VRu₂Ta₂N₅ [P6̄m2, No. 187]; r2SCAN; ΔE_f -0.42 eV atom⁻¹
Mo4SnPb3O16 [R3]; PBEsol; ΔE_f -1.81 eV atom⁻¹
Li₆SbO₅I [F4̄3m, No. 216]; WC; ΔE_f -1.83 eV atom⁻¹
PdBaTe₂ [I4̄m2, No. 119]; HSE06 (remark: doubtful: it includes the strain energy of another functional's geometry); ΔE_f -1.15 eV atom⁻¹
rhombohedral TaBiBa₂O₆; SevenNet-0 (machine-learned potential); ΔE_f -2.59 eV atom⁻¹
Pd₂LaMgGe₂ [P3̄m1, No. 164]; SevenNet-l3i5 (machine-learned potential); ΔE_f -0.78 eV atom⁻¹
AlTlCu₂S₄ [I4̄, No. 82]; r2SCAN; ΔE_f -0.65 eV atom⁻¹
Ga3PAsSb [Cm]; r²SCAN+SOC; ΔE_f -0.34 eV atom⁻¹
Sr2Li2HfSe5 [C2/m]; HSE06; ΔE_f -1.76 eV atom⁻¹
MgLaLuSiO6 [R3]; BEEF-vdW; ΔE_f -3.16 eV atom⁻¹
IrRuLaP₂ [I4̄m2, No. 119]; vdW-DF-cx; ΔE_f -1.02 eV atom⁻¹
Co₂ZrBa [P4/mmm, No. 123]; MACE-MPA-0 (machine-learned potential); ΔE_f 0.18 eV atom⁻¹